Simulation summary

compound  symmetry  system  theory  theoretical band gap [eV]
trigonal La1 Li1 Nb3 O9 Sr1  P3m1  with the lattice vectors of LiSrLaTi3O9  GGA-PBEsol  0.00